Simulation summary

Calculations on SnSi3C2Ge2 (Cm) (under biaxial strain of +1% in the (010) plane) with DFT (PBE) yield a mean atomic volume of 16.7 Å³/atom.